1. amorphous InGaZnO4 generated with a cooling rate of 270 K/ps, O atom (bonded to 2 In and 1 Ga; 3.37 Å from the defect) at interstitial H (charge +1; as a hydroxyl; nearest metals Ga at 2.4 Å, Ga at 2.6 Å, In at 2.7 Å, In at 2.8 Å and Ga at 2.9 Å): r²SCAN (remark: not checked against measurements; a learned potential made the glass; without the cell's charged background, about 0.2 eV higher per unit of positive charge; with the core hole its sign may differ) initial-state ΔBE(O 1s) vs. the O mean in the defect-free film -0.22 eV, initial-state O 1s core-level binding energy shift relative to the same atom in the defect-free structure 0.09 eV